DFT results

crystal	system	functional	net Bader charge of the adsorbate [e]	adsorption-induced work function shift Δφ [eV]	maximum harmonic vibrational wavenumber of the adsorbate [cm⁻¹]
Ru(EtCp)(dmpd) adsorbed on Ru(0001) precovered with 5.0 O per nm²	1.59 nm² cell, dmpd: 2,4-dimethylpentadienyl	rev-vdW-DF2	0.36	-1.40	3146